Computed values

crystal, symmetry, method, remark, result, experimental value
cubic KF, #225, LDA, -, shear modulus (Hill average) 21.27 GPa; Young's modulus (Hill average) 55.03 GPa; elastic constant C11 98.51 GPa; elastic constant C12 17.40 GPa; elastic constant C44 13.39 GPa, "shear modulus = 16.7 GPa (NaCl structure, polycrystal, 298 K, Voigt-Reuss-Hill average of single-crystal constants, from single-crystal elastic constants), Young's modulus = 41 GPa, C11 = 65.6 GPa (NaCl structure, single crystal, 298 K, adiabatic, ultrasonic), C12 = 14.6 GPa (NaCl type, single crystal, 298 K), C44 = 12.8 GPa (rock salt, single crystal)"
chalcopyrite AgAlTe₂, -, GGA-PBEsol, -, hole mass (harmonic mean over directions) 0.233 m_e; shear modulus (Hill average) 17.59 GPa; Young's modulus (Hill average) 47.25 GPa; elastic constant C11 66.20 GPa; elastic constant C12 42.25 GPa; elastic constant C13 42.94 GPa, -
TiGa, Pm-3m, MACE-MPA-0 (machine-learned potential), doubtful: the cell is unstable against strain in DFT, elastic constant C11 7.31 GPa; elastic constant C12 116.2 GPa; elastic constant C44 33.34 GPa, -
HfNiSi, F-43m, GGA-PBEsol, -, lowest optical phonon at the zone centre (negative if imaginary) 245.6 cm⁻¹; birefringence (extraordinary less ordinary index) 0.000, -